Crystal  Symmetry  Case  Functional  Calculated band gap [eV]
CuInAsCl  -  two-dimensional structure  PBE  0.00
YInN₂  R3̄m  -  HSE06@PBE  2.77